{"compound": "BiTlCl6", "space_group": "C2", "method": "a fit to the RPA's screening (on r2SCAN's bands)", "inverse range of the screening [Å⁻¹]": 1.20}
{"compound": "AlGa2Zr", "space_group": "I4/mmm", "method": "r2SCAN", "energy of formation [eV per atom]": -0.5}